Al3Li in Pm-3m, Cl on Al's site by RPBE (remark: not checked against measurements; may not be converged with the cell's size) → formation energy above that of the most favorable Cl site, at the Al-rich extreme where the formation energy of a native defect falls to zero 0.00 eV, formation energy above that of the most favorable Cl site, at the Li-rich extreme where the formation energy of a native defect falls to zero 0.00 eV, formation energy above that of the most favorable Cl site, for chemical potentials at the middle of their allowed range 0.00 eV
tetragonal lanthanum disilicide in I4₁/amd, off-center Cl_La by RPBE (remark: not checked against measurements) → formation energy above that of the most favorable Cl site, at the La-rich extreme where the formation energy of a native defect falls to zero 2.27 eV, formation energy above that of the most favorable Cl site, at the Si-rich extreme where the formation energy of a native defect falls to zero 0.00 eV, formation energy above that of the most favorable Cl site, for chemical potentials at the middle of their allowed range 0.59 eV
hexagonal niobium disilicide in P6₂22, off-center Cl_Nb by r2SCAN meta-GGA (remark: not checked against measurements) → formation energy above that of the most favorable Cl site, at the Nb-rich extreme where the formation energy of a native defect falls to zero 5.56 eV, formation energy above that of the most favorable Cl site, at the Si-rich extreme where the formation energy of a native defect falls to zero 0.00 eV, formation energy above that of the most favorable Cl site, for chemical potentials at the middle of their allowed range 2.16 eV
tetragonal dihafnium silicide in I4/mcm, Cl_Si center by r2SCAN meta-GGA (remark: not checked against measurements) → formation energy above that of the most favorable Cl site, at the Hf-rich extreme where the formation energy of a native defect falls to zero 0.00 eV, formation energy above that of the most favorable Cl site, at the Si-rich extreme where the formation energy of a native defect falls to zero 1.02 eV, formation energy above that of the most favorable Cl site, for chemical potentials at the middle of their allowed range 0.00 eV